- the gas-phase reaction Sc(Me-amd)Cp2 → Sc(CH3)Cp2 + CH3NCNCH3, Me-amd: N,N'-dimethylacetamidinate: PBE0-D3(BJ) (remark: not checked against measurements) heat of reaction, ΔH, at 298 K 298.0 kJ/mol, molar reaction entropy at 298 K, 1 bar 200 J/(mol K)